Computed values

* PbS2 [#58]: HSE volume 28.2 Å³ per atom
* LaCuInGa2 [#44]: GGA-PBEsol volume 20.1 Å³ per atom